First-principles data

When As3SnZn2(010) (space group Cc) (6.1 Å thick layer) is calculated with HSE06, the work function Φ is 5.75 eV.
When substitutional titanium on the zirconium site (site 2 of 2) in CaN6Sc2Zr3 (space group P-1) (1 of 9 replaced) is calculated with r2SCAN, the DOS within ~0.4 eV of E_F is 0.213 states/eV per atom.
When the (100) surface of SrCu2Si2 (space group I4/mmm) (8.3 Å film) is calculated with r2SCAN, the mean distance to the closest neighbouring atom is 2.519 Å, the vertical distance between the film's topmost and bottommost nuclei is 6.473 Å and the closest atom–atom distance is 2.344 Å.
We ran HSE06 on neutral antisite indium on the gallium sublattice (site 3 of 3) in AlGa3InN5 (space group R3m) (pure-element reservoirs, 40-atom supercell) (remark: doubtful: it includes the strain energy of another functional's geometry) and found that its E_form is 1.62 eV.
When neutral carbon in an interstitial position in HfMo2Si8W (space group Cmmm) (periodic cell with 24 atoms) is calculated with r2SCAN, the displacement d_max of the most displaced host atom is 0.188 Å.
When substitutional tin on the gallium site (site 2 of 8) in Ga8S3Se5 (space group P3m1) (1 of 24 replaced) is calculated with HSE06+D3(BJ) (remark: doubtful), the net spin magnetisation per cell is 1 μB.
We ran PBEsol on CsI3Ni(10-10) (space group P63/mmc) (6.8 Å thick layer) (remark: not the ground state) and found that its electron affinity is 3.97 eV.
We ran r2SCAN on the neutral tellurium vacancy (site 1 of 4) in HfSe2Te2Zr (space group Pm) (periodic cell with 24 atoms) and found that its DOS within ~0.4 eV of E_F is 0.343 states/eV per atom.